Calculated properties

formula  symmetry  functional  calculated smallest direct gap [eV]
rhombohedral Sr₂BN₂Br  R3̄m, rhombohedral  GW (G₀W₀@PBE)  4.460